Simulation summary

ωB97M-V//r²SCAN+rVV10 predicts that the reaction O-[C3H9Si]* + Si2Cl6 → O-Si(SiCl3)Cl2* + [C3H9Si]Cl at a full inhibitor layer of (dimethylamino)trimethylsilane (bound by SiMe3(NMe2) + H* → SiC3H9* + C2H7N; 0.7 per nm²) on SiOCH model surface of methylated a-SiO$_2$ (2.8 Si-CH$_3$/nm², 1.4 OH/nm²) (1.45 nm² cell) (remark: not checked against measurements; an unconfirmed saddle; one patch of a glass that a learned potential made; the slab may have a lower form) has a transition-state energy (relative to the separated reactants) of 1.76 eV and an activation barrier (from the adsorbed state) of 2.34 eV. rev-vdW-DF2//r²SCAN+rVV10 gives the reaction [C4H9S]* + SiH3(NiPr2) → NiPr2* + [C4H9S]SiH3 (SiH3(NiPr2) = (diisopropylamino)silane) at a full inhibitor layer of butanethiol (bound by BuSH → C4H9S* + ½ H2; 6.1 per nm²), less one molecule per cell, on Cu(111) (clean surface) (1.48 nm² cell) (remark: not checked against measurements; a surface atom is drawn up, over an unknown barrier; from a constrained structure, not a true saddle) a transition-state energy (relative to the separated reactants) of 2.94 eV and an activation barrier (from the adsorbed state) of 3.41 eV.